Compound & Symmetry & System & Functional & Remark & Result \\
\hline
gas-phase dissociative ionization e⁻ + Pd(OH)(hfac) → Pd(hfac)⁺ + OH + 2 e⁻ & - & hfac: hexafluoroacetylacetonato & ωB97M-V//ωB97X-D3(BJ) & not checked against measurements & thermochemical reaction threshold ΔE(0 K) 11.13 eV \\
IrO$_{2}$ & #136 & B bound to the Ir vacancy & RPBE on rescaled r2SCAN geometries & not checked against measurements & base-10 logarithm of the number of vacancies per host atom needed to bind half of the boron atoms at 100 °C -54.6; base-10 logarithm of the number of vacancies per host atom needed to bind half of the boron atoms at 400 °C -30.6; base-10 logarithm of the number of vacancies per host atom needed to bind half of the boron atoms at 800 °C -19.5 \\